DFT results

Ru-Al compound Ru2Al3 in I4/mmm, ideal stoichiometry
functional: RPBE + transition-state theory with r²SCAN vibrations
remark: the same calculation in r2SCAN missed its lab check on diffusion in compounds; a lower path may exist; uses lower magnetic states in which it wasn't relaxed
activation energy for net-transport (non-tracer) diffusion of Ru along the c axis at 300 °C: 5.53 eV
log₁₀ of the c-axis Ru diffusivity for net mass transport (not the tracer diffusivity) in cm²/s at 100 °C: -73.0
log₁₀ of the c-axis Ru diffusivity for net mass transport (not the tracer diffusivity) in cm²/s at 300 °C: -47.2
log₁₀ of the c-axis Ru diffusivity for net mass transport (not the tracer diffusivity) in cm²/s at 400 °C: -40.0

RuAl in Pm-3m, in shear on (112) along [11-1], other stresses relaxed
functional: r²SCAN
remark: run without spin, though a magnetic state lies lower at the highest stress; past the first instability in r2SCAN
relative volume change at 21% shear strain: 2.3 %
relative volume change at 24.5% shear strain: 3.2 %
relative volume change at 26.5% shear strain: 3.7 %
relative volume change at 28% shear strain: 4.1 %
relative volume change at 31.5% shear strain: 5.1 %

SiHF3 adsorbed on Ni/Si-terminated NiSi(010) (axes b < a < c)
functional: detailed balance with unit sticking on r²SCAN+rVV10//rev-vdW-DF2
remark: the same calculation in rev-vdW-DF2 missed its lab check on binding energies; some starts fell apart, so it may be short-lived
log10 k_des(200 °C) in s⁻¹: 10.1
log10 k_des(300 °C) in s⁻¹: 11.1
log10 k_des(400 °C) in s⁻¹: 11.8

cleavage of adsorbed SiBr2I2 into adsorbed SiBrI2 and one Br adatom on the Si-terminated (021) face of TiSi2 in the C49 structure (lattice constants ordered a < c < b)
functional: harmonic transition-state theory on RPBE//rev-vdW-DF2
remark: the surface itself rearranges; an adsorbate has partly split; the path may rise further; only an estimate, as no saddle converged
log₁₀(k_−1/s⁻¹), reverse step, per site with θ = 1 for each reacting adsorbate, T = 300 °C: 4.8

α-cristobalite SiO2(101) with 4.9 single silanols per nm², etch step (*O)3SiF + NH3(g) → (*O)2SiF(NH2) + *OH (NH3 breaking the Si-O back bond), 1.63 nm² cell
functional: r²SCAN+rVV10
d(Si–N) of the new bond in the product: 1.70 Å
d(O–H) of the new bond in the product: 0.99 Å

Sr-Au-In compound SrAu3In3 in Pmmn, r2SCAN-optimized geometry with lattice parameters a < b < c
functional: LAK
ballistic conductance per unit area across the (001) plane: 0.331 ×10¹⁵ S/m²
ballistic conductance per unit area across the (100) plane: 0.482 ×10¹⁵ S/m²
ballistic conductance per unit area across the (010) plane: 0.402 ×10¹⁵ S/m²
ballistic conductance per unit area across the (110) plane: 0.461 ×10¹⁵ S/m²
ballistic conductance per unit area across the (101) plane: 0.456 ×10¹⁵ S/m²
ballistic conductance per unit area across the (011) plane: 0.376 ×10¹⁵ S/m²

amorphous In-Ga oxide (In:Ga = 1:1), Ga atom (bonded to 5 O; 3.48 Å from the defect) at an O vacancy holding two H (charge 0; as two H on metals; the missing O was bonded to 1 In and 2 Ga; nearest metals Ga at 1.9 Å, Ga at 2.0 Å, In at 2.2 Å, In at 3.2 Å and Ga at 3.2 Å)
functional: r²SCAN
remark: such values missed their lab check; a learned potential made the glass
gallium-71 quadrupolar coupling C_Q: -24.9 MHz
electric-field-gradient (EFG) asymmetry η: 0.40

6-layer stack of InSe in AbbA BccB CaaC AbbA BccB CaaC stacking, anion positions in capital letters, lowest atomic plane first
functional: r²SCAN+rVV10
remark: not checked against measurements
contribution of layer 6 from the bottom to the valence band maximum: 6 %
conduction band minimum at Γ relative to the top vacuum level: -4.596 eV
fraction of the CBM probability density in layer 1 from the bottom: 9 %
fraction of the CBM probability density in layer 2 from the bottom: 17 %
fraction of the CBM probability density in layer 3 from the bottom: 22 %
fraction of the CBM probability density in layer 4 from the bottom: 23 %

layered hexagonal (held flat) AlN with Gd on 16.7% of the cation sites, clamped to the wurtzite phase's (0001) plane at -3% biaxial strain, one quasi-random Al40Gd8N48 cell
functional: HSE06 on r²SCAN+rVV10 geometries
remark: this method missed its lab check; 4f levels left out
computed VBM–CBM gap (counting any defect levels): 2.6 eV

gaseous Sn(NMe2)4⁺, doublet, cation of: tetrakis(dimethylamido)tin (TDMASn)
functional: ωB97X-D3(BJ)
Sn Hirshfeld charge: 0.71 e
minimum q_Hirshfeld among the NMe₂ ligands: -0.04 e
most positive Hirshfeld fragment charge of a dimethylamido (NMe2) ligand: 0.41 e
spin population (Hirshfeld) of the tin atom: 0.02
min. Hirshfeld spin pop., single NMe2 ligand: 0.00
maximum Hirshfeld spin population on a single dimethylamido ligand: 0.96

diamond cubic elemental silicon in Fd-3m, Cr_Si, charge 0, spin 1, about Td symmetry, nucleus: Si with 4 Si at 2.35 to 2.36 Å, 3.87 Å from the atom with the most spin, mean of 12 alike
functional: HSE
remark: may be spin-contaminated; the isotropic part lacks core polarization
²⁹Si Fermi contact term: -6.89 MHz
silicon-29 dipolar hyperfine coupling constant (A∥ − A_iso)/2: 0.30 MHz

Mn_Ru defect 2.1 Å below the Ru(0001) surface
functional: BEEF-vdW on rescaled rev-vdW-DF2 geometries
remark: the same calculation in rev-vdW-DF2 missed its lab check on pure metals
substitutional defect formation energy E_f (μ_Mn from the isolated atom, μ_Ru from the elemental solid): -3.49 eV
segregation energy E_seg with respect to the same type of site at a depth of 4.2 Å (negative if this site is favoured): -0.21 eV

bilayer of α-In2Se3 (fourfold side down) on α-In2Se3 (fourfold side up) in AcBbA AbBcA stacking, P_⊥ = 2 GPa, sites bottom → top, anions uppercase
functional: DFT-LDA
remark: not checked against measurements; a layer's own planes slip at some shifts, so it may keep its form only by symmetry
energy (enthalpy) relative to AcBbA BcCaB stacking: 223.67 meV per unit cell
vertical distance between the nearest atomic planes of adjacent layers: 3.426 Å

single F atom inserted into amorphous Ti35Al15N50, in one cell, at the most stable site, with nearby atoms Al 1.84, Ti 2.15, Ti 2.35, Ti 2.47 Å away, without zero-point energy
functional: RPBE on rescaled r²SCAN geometries
remark: not checked against measurements; a learned potential made the glass
solution energy per atom at the energetically most favourable site, relative to F2(g): -4.42 eV

titanium monoaluminide in P4/mmm, L10 structure, in tension along [001], other stresses relaxed
functional: r²SCAN
transverse strain perpendicular to the loading direction and to [100] at 1% tensile strain: -0.3 %
transverse strain perpendicular to the loading direction and to [100] at 2.5% tensile strain: -0.8 %
transverse strain perpendicular to the loading direction and to [100] at 5% tensile strain: -1.5 %
transverse strain perpendicular to the loading direction and to [100] at 7.5% tensile strain: -2.1 %
transverse strain perpendicular to the loading direction and to [100] at 10% tensile strain: -2.8 %
transverse strain perpendicular to the loading direction and to [100] at 12.5% tensile strain: -3.3 %

Pca2₁ HfO2 with La on 6.25% and Nb on 6.25% of the cation sites, stress-free, single Hf28La2Nb2O64 special quasirandom structure, lowest-barrier path found without constraints for polarization reversal in 32 formula units
functional: r²SCAN
remark: not checked against measurements
polarisation switching barrier: 41.0 meV per formula unit